Simulation summary

ScTaO4 in P-4m2, at 5 GPa
functional: DFT (LDA)
remark: doubtful
CBM effective mass: 0.61 m0

Sn9Si3O16 in C222, orthorhombic
functional: DFT (r2SCAN)
remark: doubtful
CBM effective mass: 0.50 m0

SrCaTi2O6 in I-42m, tetragonal, (001) biaxial strain, ε = +1.6%
functional: DFT (r2SCAN)
remark: doubtful
CBM effective mass: 1.50 m0

Sc3BN4 in Pm
functional: LAK
CBM effective mass: 0.93 m0

Ag3SnP7 in P21/m
functional: GLLB-SC
CBM effective mass: 0.34 m0

c-BN
functional: PBE+D3(BJ)
CBM effective mass: 0.38 m0

Al2Ga2PAs3 in R3m
functional: DFT (PBEsol)
remark: doubtful
CBM effective mass: 0.08 m0

ScInN2 in R-3m, rhombohedral
functional: DFT (PBE)
remark: doubtful
CBM effective mass: 0.70 m0